Calculated properties

We ran ωB97X-D3(BJ) on gaseous Te(NH2)(OtBu)⁻ (doublet, anion of: amido(tert-butoxo)tellurium) and found that its Te–N distance is 2.158 Å, its Te–O distance is 2.226 Å and its angle subtended at Te by N and O is 158 °.

When an unsupported (001) film with a thickness of 3.21 nm, made of titanium trialuminide (I4/mmm) (D0_22, 15-layer slab with Al termination on both sides, T = 300 K, transport along [110]) is calculated with RPBE on rescaled r2SCAN geometries (remark: not checked against measurements), the ballistic conductance per unit width G/W is 15.7 G₀/nm, the ballistic conductance normalised to cross-sectional area is 0.375 ×10¹⁵ S/m², the ballistic conductance per area normalized to the bulk value is 0.784 and the conductivity normalised by its bulk value at the same constant τ is 0.608.

We ran r2SCAN+rVV10 on an individual C atom on the (111) surface of Rh (remark: this method missed its lab check on barriers; the slab's magnetism may be an artefact) and found that its hopping barrier along the easiest diffusion direction is 0.694 eV.

We ran PBEsol on r2SCAN geometries on vacancy-assisted Mg migration in zirconium boride (P6/mmm) (at a Zr lattice site with a paired Zr vacancy, rich limits bounded by the pure elements or by spontaneously forming vacancies, no competing compounds included) (remark: the same calculation in r2SCAN missed its lab check; may not be converged with the cell's size; diffusion in real samples may be far faster) and found that its activation energy for diffusion including vacancy formation in the zirconium-rich limit is 11.38 eV and its activation energy for diffusion including vacancy formation in the boron-rich limit is 8.14 eV.

We ran r2SCAN+rVV10 on the reaction Ga(C2H5)3(g) → Ga(C2H5)2* + C2H5* (dissociative adsorption; Ga(C2H5)2 goes to the N atom and C2H5 to the In atom) at two bonded surface atoms (bare In and bare N) on clean InN(10-10) surface (slab model with a 1.61 nm² lateral cell) and found that its ΔZPE‡ (transition state minus adsorbed state) is 0.00 eV, its ΔZPE of the transition state relative to the separated reactants is -0.03 eV, its ZPE contribution to the adsorption energy of the precursor state before reaction is -0.03 eV and its zero-point energy correction to the reaction energy from the separated reactants to the product is 0.01 eV.

When an O atom (bonded to 3 In and 1 Ga; 3.29 Å from the defect) at an O vacancy holding one H (charge +1; as H on metal; the missing O was bonded to 2 In, 1 Ga and 1 Zn; nearest metals Ga at 1.9 Å, In at 2.3 Å, Zn at 2.5 Å, In at 2.7 Å and In at 3.9 Å) in amorphous In-Ga-Zn oxide (In:Ga:Zn = 4:1:1) is calculated with r2SCAN (remark: such values missed their lab check; a learned potential made the glass), the ¹⁷O NMR quadrupolar coupling parameter C_Q is 2.84 MHz and the quadrupole asymmetry parameter η is 0.07.

When near-interface Zn_Hf in an a-HfO2/a-InGaZn4O7 stack (distance to interface 2 = 1.1 Å, in a-HfO2, O coordination number 6) is calculated with r2SCAN (remark: one site in one model; involves a charge at which the stack's own anions bond to each other; not converged with the cell's size; the same calculation in HSE06 missed its lab check), the thermodynamic transition level ε(0/-2) relative to the valence band maximum of amorphous InGaZn4O7 is 0.41 eV.

We ran rev-vdW-DF2//r2SCAN+rVV10 on the reaction 1/2 Br2(g) → Br(surface) on Br-covered Mo(211) at a coverage of 1.0 Br atoms/nm², starting from the clean surface (periodic surface cell, 0.97 nm² in area) (remark: r2SCAN+rVV10 missed its lab check; r2SCAN+rVV10's magnetism here may be an artefact) and found that its mean energy change of the reaction on going from zero to this coverage is -3.00 eV.

We ran rev-vdW-DF2 on the band of the Si-O stretch of OH bonded to Hf and Si (one mode per cell) at the reacting site after the step Ge-O-H* + HfCl4 → Ge-O-HfCl3* + HCl (earlier: GeCl4 binds at O-H and loses Cl as HCl, then H2O replaces the grafted group's Cl with OH, releasing HCl (three times)) on α-cristobalite SiO2(101) with 4.9 single silanols per nm² (1.6 nm² cell) (remark: the product may have lower forms) and found that its average bond length for the stretching mode is 1.707 Å.

We ran RPBE//r2SCAN+rVV10 on the reaction GeH3Cl(g) → GeH3* + Cl* (dissociative adsorption; GeH3 goes to the Ge rest atom and Cl to the Ge adatom) at an adatom and the nearest rest atom (bare Ge and bare Ge) on unpassivated Ge(111)-2×2 surface with germanium adatoms (slab model with a 1.66 nm² lateral cell) (remark: r2SCAN+rVV10 missed its lab check on barriers) and found that its activation energy with respect to the adsorbed reactant is 0.24 eV, its apparent barrier referenced to separated reactants is 0.43 eV, its Ea,rev is 1.17 eV and its energetic span δE, max(Ej − Ei) with state j after state i is 0.43 eV.

When a surface C atom (bonded to 3 H, and to C of the adsorbate; 0.9 Å above the adsorbate-free surface's top heavy atom) beside reacted CF2 (turned into C2H3F2 (with CH3 from the slab, on Si)) on Si(111), with one CH3 on each top Si atom (coverage 0.87 per nm²) is calculated with HSE06 ΔSCF on r2SCAN+rVV10 geometries (remark: other products may be lower), the C 1s core ionization energy (relative to the vacuum level of the surface with no adsorbate, calibrated using one experimental peak) is 289.14 eV.

We ran HSE06 on the Ti–P complex (Ti_Si–P_Si) in 4H-carborundum (charge-state-specific ground-state geometry) (remark: not checked against measurements) and found that its ε(0/+) − Ev is 2.44 eV, its pressure coefficient of ε(+1/0) − EV is 13 meV/GPa and its pressure coefficient of EC − ε(+1/0) is -10 meV/GPa.

We ran ωB97M-V/SMD//B3LYP-D4 on the third intermediate in the aqueous cleavage of the Zr-O bond of Zr(OSiH3)2(OH)-OSiH3 (a cluster model of a silicate of Zr) by HF with H3O⁺ (3 further explicit waters, etchant at 1 mol/L, its parts already together, a path on which the metal first binds the new group; at this point: with the bond whole and a new group other than water on the metal) and found that its Zr–O(leaving group) Wiberg bond index is 0.34, its IAO partial charge of the central Zr is 1.80 e, its IAO charge on the leaving O is -0.85 e and its bond order (Wiberg) of the new Zr–F linkage is 0.72.

We ran r2SCAN on a Ga atom (bonded to 4 O; to 5 O without the defect; 2.51 Å from the defect) at an O vacancy (charge +2; the missing O was bonded to 2 Ga and 2 Zn; nearest metals Zn at 2.1 Å, Ga at 2.5 Å, Ga at 2.6 Å, Ga at 2.6 Å and Zn at 2.7 Å) in amorphous Ga-Zn oxide (Ga:Zn = 1:2) (remark: such values missed their lab check; a learned potential made the glass) and found that its NQCC C_Q for Ga-71 is -13.4 MHz and its quadrupole asymmetry parameter η is 0.26.

We ran r2SCAN on boron monoarsenide (F-43m) (hydrostatic tensile loading) (remark: not checked against measurements) and found that its theoretical isotropic tensile strength σth (first peak in true stress) is 23.8 GPa, its average linear strain (engineering) at peak stress is 16 % and its ratio of theoretical strength to triaxial modulus 3B is 0.057.

We ran r2SCAN+rVV10 on the etch step *ZrF2 + HCl(g) → *ZrF2-Cl + H (on 1 O) (HCl splitting its H-Cl bond) on fluorinated monoclinic ZrO2(001), with 7.5 bridging F per nm² (simulation box with 1.07 nm² in-plane area) (remark: not checked against measurements; no saddle was found) and found that its barrier height above the first point on the reaction path is 0.00 eV.

We ran PBEsol on r2SCAN geometries on migration of the W interstitial in hafnium diboride (P6/mmm) (remark: not checked against measurements) and found that its relative energy of the true interstitial configuration, referenced to the most stable configuration with the atom on a host site is 0.62 eV.

We ran r2SCAN on an O vacancy near the interface of SiO2 on strain-relaxed Si0.75Ge0.25(001) (distance to interface 1 = 3.1 Å, in a-SiO2, Si coordination number 2) (remark: one site in one model; one charge is only metastable; not converged with the cell's size; the same calculation in HSE06 missed its lab check) and found that its Fermi level position above the Si0.75Ge0.25 VBM where the stable charge state changes between +2 and +1 is -0.78 eV and its Fermi level position above the Si0.75Ge0.25 VBM where the stable charge state changes between +2 and 0 is -1.69 eV.

When zirconium-doped α-Ga2O3 (R-3c), 6.25% Ga-site substitution, 2.6×10²¹ cm⁻³ (periodic charge-neutral doping, pristine r2SCAN lattice constants, SOC not included) is calculated with HSE06 on r2SCAN geometries (remark: not checked against measurements), the rigid-band EF − E_CBM of the pure host at equal electron concentration is 1.841 eV and the D(EF) for rigid bands of the pure host at matched electron density is 2.9e+21 per eV per cm³.

When the gas-phase reaction RhF6 + H2O2 → Rh(OOH)F5 + HF is calculated with r2SCAN-D4//ωB97X-D3(BJ) (remark: the same calculation in ωB97M-V missed its lab check on activation energies; part of the path wasn't followed, so the barrier may be higher), the activation enthalpy at 298 K relative to the separated reactants on the doublet surface is 79.1 kJ mol⁻¹.

When an unsupported (001) film with a thickness of 1.17 nm, made of tantalum monoarsenide (I41md) (8 atomic layers thick, inequivalent surfaces, Ta-terminated top covered by an ordered hydrogen overlayer at 8.4 atoms nm⁻²) is calculated with PBEsol on rescaled r2SCAN geometries (remark: not checked against measurements), the [E(slab + n H) − E(slab) − (n/2) E(H2)]/n without ZPE is -1.11 eV.

We ran r2SCAN ΔSCF on r2SCAN+rVV10 geometries on a C atom (in C2H5; bonded to 3 H and C) of the adsorbed product of the step ZnEt2 → ZnEt* + Et* on clean wz-ZnO(10-10) surface (at a coverage of 0.75/nm²) (remark: its lab check passed, but had no case like this; the product may have lower forms) and found that its C 1s core ionization energy (relative to the vacuum level of the surface with no adsorbate, calibrated using one experimental peak) is 289.36 eV.

When one osmium atom adsorbed on the bare (0001) face of β-phase Si3N4 is calculated with transition-state theory on HSE06//r2SCAN+rVV10 with r2SCAN+rVV10's prefactor (remark: the same calculation in r2SCAN+rVV10 missed its lab check on barriers; the surface is metastable, as it has a lower form), the hopping rate per path in the easiest direction at 25 °C is 1.8e-36 s⁻¹, the hopping rate per path in the easiest direction at 100 °C is 9.9e-27 s⁻¹, the hopping rate per path in the easiest direction at 250 °C is 1.2e-15 s⁻¹ and the hopping rate per path in the easiest direction at 400 °C is 1.8e-09 s⁻¹.

When the vacancy–Si complex (V_As–Si_As) in gallium monoarsenide (charge -1, spin 1/2, about C1 symmetry, nucleus: Ga with 4 As at 2.44 to 2.46 Å, 4.12 Å from the atom with the most spin) is calculated with r2SCAN on HSE06 geometries (remark: this charge is never the stable one; the isotropic part lacks core polarization; in a test radical the isotropic part was over 25% off the all-electron value), the A_iso(⁶⁹Ga) is 147 MHz and the b(⁶⁹Ga) (axial hf term, A∥ = a + 2b) is 6.37 MHz.

We ran r2SCAN on HSE06 geometries on a vanadium dopant on a Hf site in monoclinic hafnium(IV) oxide (charge -1, spin 1, about C1 symmetry, nucleus: O with 3 Hf at 2.12 to 2.18 Å and 1 V at 2.30 Å, 2.3 Å from the atom with the most spin) and found that its quadrupolar coupling constant χ of oxygen-17 is -0.43 MHz and its Voronoi atomic spin population ρ is -0.002 electrons.

When an O atom (neighbours In at 2.06 Å (which has 5 O), In at 2.12 Å (6 O), In at 2.15 Å (6 O); 3.86 Å from the defect) at an O vacancy (charge +2; the missing O was bonded to 4 In; nearest metals In at 2.1 Å, In at 2.1 Å, In at 2.6 Å, In at 3.0 Å and In at 3.5 Å) in In2O3 in the amorphous phase is calculated with LAK on r2SCAN geometries (remark: such values missed their lab check; a learned potential made the glass), the ¹⁷O NMR quadrupolar coupling parameter C_Q is 4.35 MHz and the quadrupole asymmetry parameter η is 0.59.

We ran r2SCAN with HSE06 band edges on a Bi dopant on an Al site in ordered AlSb0.125As0.875 (F-43m) (site 16e of an ordered alloy, 4 As neighbours, ⟨d⟩ = 2.48 Å) and found that its lower limit of the stable charge states is 0.00 e.

We ran PBEsol ΔSCF on r2SCAN+rVV10 geometries on a surface Ir atom (bonded to 9 Ir, and to N of the adsorbate; 0.1 Å above the adsorbate-free surface's top heavy atom) beside intact adsorbed MeNH2 on clean Ir(111) surface (at a coverage of 0.98/nm²) (remark: its lab check passed, but had no case like this) and found that its binding energy of the Ir 4f7/2 photoemission line (zero at the Fermi level, calibrated using one measured line) is 60.73 eV and its binding energy offset of the iridium 4f7/2 photoemission peak from the substrate's own peak is -0.08 eV.

When a Mn dopant on a Si site in iridium monosilicide (Pnma) (rich limits from the elemental reference phases or the onset of spontaneous vacancy formation, neglecting secondary compound phases) is calculated with RPBE on r2SCAN geometries (remark: not checked against measurements), the dissolution energy of Mn from bulk Mn (Ir-rich) is 0.69 eV and the dissolution energy of Mn from bulk Mn (Si-rich) is 2.02 eV.

When the reaction Ru(C6H6)(chd)* + O* → Ru(cyclo[CCHCHCHCHCH])(chd)* + OH* on Ru(10-15) precovered with 5.9 O per nm² (1.69 nm² cell, chd: 1,3-cyclohexadiene) is calculated with harmonic transition-state theory on r2SCAN+rVV10//rev-vdW-DF2 (remark: the same calculation in rev-vdW-DF2 missed its lab check on clean surfaces' barriers; the layer rearranges into a higher form than its reference, and a lower one may exist; an adsorbate's ring lies on the surface, and has nearly left its metal; the search may have missed a lower arrangement of the layer; may be too fast, as any rise to the separated fragments isn't counted), the log10 of the forward rate constant in site⁻¹ s⁻¹ at 200 °C and unit coverages is 1.0, the log10 of the forward rate constant in site⁻¹ s⁻¹ at 300 °C and unit coverages is 3.2 and the log10 of the forward rate constant in site⁻¹ s⁻¹ at 400 °C and unit coverages is 4.7.

When the Y–F complex (Y_Ge–F_O) in α-quartz germanium(IV) oxide (charge +1, spin 1/2, about C1 symmetry, nucleus: Y with 5 O at 2.00 to 2.76 Å and 1 F at 2.19 Å, part of the defect, 2.63 Å from the atom with the most spin) is calculated with DD-PBE0 on HSE06 geometries, the Voronoi atomic spin population ρ is -0.005 electrons.

When near-interface Zn_Hf in an a-HfO2/a-InGaZnO4 stack (distance to interface 2 = 0.5 Å, in a-HfO2, O coordination number 8) is calculated with TASK (remark: one site in one model; the glass itself may hold the carrier; includes a wider rearrangement of the stack; involves a charge at which the stack's own anions bond to each other; not converged with the cell's size; the same calculation in HSE06 missed its lab check), the thermodynamic transition level ε(+2/0) relative to the valence band maximum of amorphous InGaZnO4 is 0.37 eV.